## orthorhombic Sr4RhAg3 [Pmm2]
r2SCAN meta-GGA results
reflectance at a wavelength of 450 nm: 51 %
reflectance at a wavelength of 550 nm: 57 %
reflectance at a wavelength of 633 nm: 55 %
reflectance at a wavelength of 650 nm: 54 %

## La6Ge2BiSe3 [C2/m]
r2SCAN+rVV10 results
reflectance at a wavelength of 450 nm: 34 %
reflectance at a wavelength of 550 nm: 31 %
reflectance at a wavelength of 633 nm: 31 %
reflectance at a wavelength of 650 nm: 31 %

## ScNiRuZn [Pmmm]
r2SCAN meta-GGA results
reflectance at a wavelength of 450 nm: 48 %
reflectance at a wavelength of 550 nm: 55 %
reflectance at a wavelength of 633 nm: 59 %
reflectance at a wavelength of 650 nm: 60 %

## hexagonal La3Pd2CuAl3 [P-62m]
r2SCAN meta-GGA results
reflectance at a wavelength of 450 nm: 52 %
reflectance at a wavelength of 550 nm: 58 %
reflectance at a wavelength of 633 nm: 59 %
reflectance at a wavelength of 650 nm: 59 %

## hexagonal HfZr6Ti2 [P6/mmm]
r2SCAN meta-GGA results
reflectance at a wavelength of 450 nm: 59 %
reflectance at a wavelength of 550 nm: 57 %
reflectance at a wavelength of 633 nm: 56 %
reflectance at a wavelength of 650 nm: 55 %

## tetragonal Ru2AlSi [P4/mmm]
r2SCAN meta-GGA results
reflectance at a wavelength of 450 nm: 39 %
reflectance at a wavelength of 550 nm: 32 %
reflectance at a wavelength of 633 nm: 22 %
reflectance at a wavelength of 650 nm: 20 %

## monoclinic La4AuSeS2 [P2/m]
r2SCAN+rVV10 results
reflectance at a wavelength of 450 nm: 16 %
reflectance at a wavelength of 550 nm: 27 %
reflectance at a wavelength of 633 nm: 54 %
reflectance at a wavelength of 650 nm: 56 %

## cubic ScRhIrIn [F-43m]
r2SCAN meta-GGA results
reflectance at a wavelength of 450 nm: 39 %
reflectance at a wavelength of 550 nm: 49 %
reflectance at a wavelength of 633 nm: 51 %
reflectance at a wavelength of 650 nm: 54 %